Computed values

Formula, System, Functional, Remark, Heat of solution relative to bulk Ga [eV]
single interstitial Ga atom in a-Ru70Ta30, "starting positions at the largest voids, after relaxation, mean over sites", DFT-r2SCAN, not checked against measurements; a learned potential made the glass, -0.49